Computed values

HSE06 predicts that Be₄HgTe₅ [I-4m2, no. 119] has a calculated least direct gap of 2.23 eV and a calculated band gap with spin-orbit coupling of 1.65 eV.
HSE06 predicts that NaGeSiN₃ [Cc, no. 9] has a calculated least direct gap of 5.20 eV.
r²SCAN gives CoTaB₃ [Cmcm, no. 63] a density of 10.52 g/cm³, a cohesive energy of 6.80 eV/atom and a states at Fermi level of 0.238 per eV per atom.
HSE06 predicts that ilmenite magnesium metastannate has a calculated band gap of 4.51 eV. Measurements on MgSnO3 (phase not stated) find an optical gap of 3.38 eV (film, direct allowed, spray-deposited from 1:1 Mg:Sn solution, annealed at 500 C, Tauc plot).
r²SCAN gives the (0001) surface of Al₂Ag₆Mg [P-3m1, no. 164] a surface energy of 0.93 J/m².
r²SCAN gives ordered Ba₀.₅Ca₀.₅Mg₂N₂ [P-3m1, no. 164] a formation energy of -0.85 eV per atom.
r2SCAN+D4 predicts that MoTaSb₃S₄ [P-1, no. 2] has a density of 6.16 g/cm³, an energy above competing phases of 54 meV/atom and a states at Fermi level of 0.28 per eV per atom.
PBEsol predicts that AlThLa₅Ge₅ [P2₁/m, no. 11] has a density of 7.00 g/cm³, an energy above competing phases of 43 meV/atom and a states at Fermi level of 0.86 per eV per atom.
r2SCAN+U predicts that HfThCu₇Ba₁₆Te₇O₄₈ [P4/mmm, no. 123] (remark: the magnetic order is undecided) has a magnetisation of 0.01 T and a lead of parallel spins over the best other order of -11.7 meV per magnetic atom.
r²SCAN gives the (110) surface of IrLaSrH₆Te [P2/m, no. 10] a surface energy of 0.41 J/m².
r²SCAN gives Rh₇LiO₁₂ [R3, no. 146] a density of 7.36 g/cm³, an energy above competing phases of 32 meV/atom, a cohesive energy of 4.68 eV/atom and a states at Fermi level of 0.41 per eV per atom.
r²SCAN gives LuHfO3Br [P21/c] a density of 8.36 g/cm³, an energy above competing phases of 36 meV/atom and a cohesive energy of 6.87 eV/atom.
r²SCAN gives LiSr2AlSb2Se [P2/m] a formation energy of -1.25 eV per atom.
r²SCAN gives Sc₇SrAs₄S₄ [Pmmm, no. 47] a surface energy of the lowest termination of the easiest face of 0.54 J/m² and a work function of the lowest termination of the easiest face of 1.76 eV.
r²SCAN predicts that CaYPt2Sb2 [P-4m2] has a shear modulus of 39 GPa and a Young's modulus of 102 GPa.
r²SCAN gives SbB3O6 [Pa-3] a magnetic moment of 0.00 μB per atom.
r2SCAN+rVV10 gives TiAu₂K₂Te₄ [C222, no. 21] a calculated band gap of 0.89 eV.
r²SCAN predicts that the (0001) surface of Ti2V4Ge3C4 [P-6m2] has a surface energy of 1.15 J/m².
r²SCAN predicts that the (211) surface of Ga₂InSc₂ [P4/mbm, no. 127] has a surface energy of 1.22 J/m².
HSE06 with spin-orbit coupling where it matters, at 300 K predicts that PdP₂ (palladium diphosphide) [C2/c, no. 15] has a density-of-states mass of the holes in HSE06 of 2.94 mₑ.
HSE06 with spin-orbit coupling predicts that Cs₂SiI₆ [Fm-3m, no. 225] has an excess of the least direct gap over the band gap by HSE06 with spin-orbit coupling of 0.00 eV and a narrowing of HSE06's band gap by spin-orbit coupling of 0.14 eV.
r²SCAN predicts that MnFe5Ge3 [P-31m] has a volume of 12.6 Å³ per atom.
r²SCAN predicts that PaFe4P12 [Im-3] has a volume of 13.7 Å³ per atom.
r²SCAN predicts that the (100) surface of CsGeOF [Pna2₁, no. 33] has a surface energy of 0.26 J/m².